Formula	Symmetry	Functional	Highest spin moment of any atom [Bohr magnetons]
MnSbSe2I	No. 12	DFT-PBE	4.160